Calculated properties

[DFT-r2SCAN] low-density a-InGaZnO4 (ρ = 5.53 g/cm³), Ga atom (with a share of the trapped electrons; neighbours O at 1.86, 1.87 and 1.94 Å; nearest metal In at 2.76 Å; 1.69 Å from the defect) at an O vacancy (charge 0; the missing O was bonded to 2 In and 2 Ga; nearest metals Ga at 1.7 Å, In at 1.8 Å, In at 2.4 Å, Ga at 2.5 Å and In at 3.3 Å) (remark: a learned potential made the glass): number of s electrons gained within the atom's sphere on introducing the defect = 0.07
[HSE06 (partly with r²SCAN force constants) + T-matrix and Boltzmann transport] BN [F-43m], F on N's site, charge +1, 1 unpaired electron, no free-carrier scattering, 1e20 defects/cm³, 300 K, relaxation-time approximation (remark: the same calculation in r2SCAN missed its lab check on dopants that give free carriers; the defect's scattering is probably a little low; leaves out scattering by the defect's spin or reorientation; from a small supercell, whose images affect the defect strongly; rough, as an atom is too loosely held to be harmonic; rough, as its distortion may be an artifact of one k-point): 50% accumulation frequency of the lattice thermal conductivity = 11 THz, phonon mean free path Λ corresponding to a normalized cumulative thermal conductivity of 50% = 110 nm
[DFT-HSE06] elemental silicon (Si), O interstitial defect complexed with substitutional As (O_i–As_Si), global-minimum configuration found for each charge state: minimum eigenvalue of the elastic dipole tensor P(q = +1), electron chemical potential at the VBM (positive for a defect that expands the host) = 3.6 eV, middle of the three eigenvalues of the elastic dipole P, charge state q = +1, Fermi level pinned at the VBM, P > 0 for expansion = 3.9 eV, maximum eigenvalue of the elastic dipole tensor P_ij for q = +1 and E_F = E_VBM (positive = expansive) = 18.6 eV
[ωB97M-V/SMD//B3LYP-D4 with 12 explicit outer waters] reaction of [Zn(H2O)6]²⁺ with C6H4N3⁻ in water to give [Zn(C6H4N3)(H2O)5]⁺ and H2O, ligand, in any protonation state: benzotriazole (remark: this method missed its lab check; the method's mean absolute error on like measurements is 1.8 log units): log10 of the complex formation constant at 25 °C = 4.1, standard reaction free energy ΔG° at 25 °C = -23.1 kJ mol⁻¹
[PBEsol on rescaled r²SCAN geometries] moly disilicide (MoSi2) [I4/mmm, #139], suspended (001)-oriented film, 0.39 nm in thickness,, slab of 3 atomic layers cleaved to leave Si 1.29 Å above the underlying Mo plane on each face (remark: not checked against measurements; the relaxation wasn't fully converged): energy per atom relative to the bulk crystal at 0 K = 1.101 eV per atom, surface excess energy based on nominal area at 0 K = 2.59 J m⁻²
[r²SCAN+rVV10] one B atom on free-standing monolayer h-BN with a divacancy (remark: r2SCAN+rVV10 missed the one such barrier measured; changing places with one of the sheet's atoms may be far easier): energy at the permeation saddle point (free-atom limit taken as zero) = -10.36 eV, energy relative to an adatom on the pristine sheet (at the transition state for passing through) = -9.73 eV
[r²SCAN+rVV10] bilayer of α-In2Se3-type Ga2Se3 (fourfold side up) on α-In2Se3-type Ga2Se3 (fourfold side down) in AbBcA AbCcA stacking, atomic planes listed from the bottom, A/B/C for anions and a/b/c for cations (remark: not checked against measurements): energy relative to AbBcA BcAaB stacking = 82.04 meV per unit cell, perpendicular distance between facing atomic planes of neighbouring layers = 3.920 Å
[PBE0-D3(BJ)] gaseous InMe2(CH2Ph): shortest In-C distance, centre to ligand = 2.159 Å, longest center-to-ligand In-C distance = 2.198 Å, intrinsic atomic orbital charge on the central In = 1.00 e, Bader charge of the central In atom = 1.23 e
[DFT-HSE06] sinoite (disilicon dinitride oxide), Ge substituting for Si (Ge_Si), charge -1, spin 1/2, about C1 symmetry, nucleus: Ge with 1 O at 1.89 Å and 3 N at 1.89 to 1.95 Å, part of the defect and with the most spin (remark: this charge is never the stable one; the isotropic part lacks core polarization): principal HFCC A(⁷³Ge), smallest in magnitude = -756 MHz, ⁷³Ge A-tensor principal component (second largest in magnitude) = -760 MHz, ⁷³Ge A-tensor eigenvalue of largest magnitude = -791 MHz
[ωB97M-V//r²SCAN+rVV10] LaF3 (0001), reaction La(acac)* + F* + Sn(acac)2(g) → La(acac)2* + SnF(acac)(g) at a top La atom (originally bonded to 9 F), cell area 1.33 nm² (remark: not checked against measurements; a state may be metastable): ΔE of ligand uptake = -0.17 eV
[LAK + Boltzmann transport with a constant relaxation time] silver bismuthate (AgBiO3) [R-3, #148], DFT-r2SCAN optimised crystal structure (remark: the same calculation in r2SCAN missed its lab check on Hall coefficients for a constant mean free path; its Fermi surface is small, so slight doping could change this greatly): ordinary Hall effect (OHE) coefficient in a weak a-axis magnetic field at 295 K (negative for electrons) = -288 ×10⁻¹⁰ m³/C, low-field ordinary Hall coeff. (295 K, B ∥ c, n-type negative) = -329 ×10⁻¹⁰ m³/C, ordinary Hall coefficient R_0 in the weak-field limit at 295 K, averaged over directions (negative for electron-like carriers) = -302 ×10⁻¹⁰ m³/C
[harmonic transition-state theory on rev-vdW-DF2] reaction Ru(cymene)(chd)* → Ru(cyclo[CH2CHCHCHCHCH])(cymene)* + H* on Ru(0001) precovered with 0.6 cymene per nm², 1.59 nm² cell, chd: 1,3-cyclohexadiene, cymene: p-cymene (remark: this method missed its lab check on clean surfaces' barriers; may be too fast, as any rise to the separated fragments isn't counted): log10 k_f(200 °C) in s⁻¹ = 5.1, log10 k_f(300 °C) in s⁻¹ = 6.5, log10 k_f(400 °C) in s⁻¹ = 7.5
[optB88-vdW//rev-vdW-DF2] Ni(CH2CHCH2)Cp adsorbed on Ni/Si-terminated NiSi(111) (remark: the same calculation in rev-vdW-DF2 missed its lab check): formation energy (against Ni(CH2CHCH2)Cp(g)) = -2.04 eV, formation energy (reference species: Ni(s), CH4(g), H2(g)) = 7.76 eV
[ωB97M-V/SMD//B3LYP-D4 with no outer waters] [Si(C6H5O2)(OH)3] (solvent: water), tetrahedral, singlet, ligand bound by 1 phenolic O, protonated at phenolic O; ligand, in any protonation state: catecholate: Wiberg bond order from Si to the ligand's phenolic O = 0.68, lowest Si–OH Wiberg bond index = 0.75, maximum silicon–hydroxide bond order (Wiberg) = 0.76
[DFT-r2SCAN] substitutional F at the O site in a-InGaZnO with In:Ga:Zn = 4:2:3, charge +1, as a fluoride ion, with F bonded to Ga at 1.85 Å, Zn at 2.12 Å, In at 2.46 Å (remark: a learned potential made the glass): highest local vibrational mode frequency of the defect (harmonic, frozen host) = 490 cm-1, Bader charge q_Bader of that F = -0.79 e
[PBE0-D3(BJ)/SMD//B3LYP-D4] aqueous cleavage of the Si-Si bond of SiH2(OH)-SiH2PH2 (a cluster model of phosphorus-doped silicon) by water, direct pathway with no adduct intermediate, in pure water, 3 extra water molecules treated explicitly (remark: this method missed its lab check; the change with temperature is unreliable): log10 k (Eyring, per bond, k in s⁻¹, 80 °C, pure water) = -3.6, log10 k (Eyring, per bond, k in s⁻¹, 160 °C, pure water) = -2.1
[PBE0-D3(BJ)//ωB97X-D3(BJ)] the gas-phase dissociative electron attachment e⁻ + SiHMeCl2 → SiHCl2 + CH3⁻ (remark: not checked against measurements): thermochemical reaction threshold ΔE(0 K) = 3.89 eV
[HSE06 on r²SCAN geometries] Ga2O3 in the amorphous phase, O atom (bonded to 3 Ga; 2.99 Å from the defect) at an O vacancy (charge +2; the missing O was bonded to 3 Ga; nearest metals Ga at 2.1 Å, Ga at 2.1 Å, Ga at 2.3 Å, Ga at 2.7 Å and Ga at 3.1 Å) (remark: such values missed their lab check; a learned potential made the glass): C_Q(¹⁷O) = 4.66 MHz
[B2GP-PLYP-D3(BJ)//ωB97X-D3(BJ)] gaseous MoMeCl3, name: trichloro(methyl)molybdenum (remark: not checked against measurements): vertical ionization energy = 8.43 eV, adiabatic ionization energy = 8.28 eV, vertical electron affinity EA_v = 1.47 eV, EA_adiab = 2.23 eV, E(neutral) − E(anion) at the anion's equilibrium geometry = 2.93 eV
[rev-vdW-DF2//r²SCAN+rVV10] H-covered Si(001)-2×1, reaction SiH3(g) + H* → SiH4(g) (abstraction by a radical) at a surface Ge atom next to Ge, 2.36 nm² cell (remark: r2SCAN+rVV10 missed its lab check on barriers): E_a from the adsorbed state = 0.12 eV, E_TS − E(separated reactants) = -0.09 eV, E_a,rev (from adsorbed products) = 0.99 eV, overall reaction barrier, maximum energy rise from any state to a subsequent state, including product desorption = 0.22 eV
[r²SCAN+rVV10] bare AlN(10-10), etch step CHF3(g) → CF2 (near the surface, with no covalent bond to it) + F (on 1 Al) + H (on 1 N) (CHF3 breaking its C-F bond), 0.93 nm² cell: dipole change Δμ per cell along the outward surface normal (adsorbed-product state minus starting surface) = -0.13 e Å
[DFT-HSE06] o-hafnium dioxide [Pca21, #29], Si interstitial defect (Si_i) (remark: the guest may have taken a host atom's site): d_NN(Si–Hf) at q = -4 = 2.45 Å
[rev-vdW-DF2//r²SCAN+rVV10] glassy AlF3, reaction Al(NMe2)3* → Al vacancy + Al(NMe2)3(g) at a top Al atom (originally bonded to 5 F), cell area 1.39 nm² (remark: not checked against measurements; one site of one small amorphous model): E_des of the etch product = 3.74 eV
[r²SCAN-D4/SMD//B3LYP-D4 with no outer waters] aqueous-phase cathodic half-reaction [Mo(OH)3(H2O)3]⁺ + H⁺ + e⁻ → [Mo(OH)2(H2O)4]⁺ (remark: the same calculation in ωB97M-V/SMD missed its lab check; the method's mean absolute error on like measurements is 0.26 V): standard potential E° vs. SHE = -0.45 V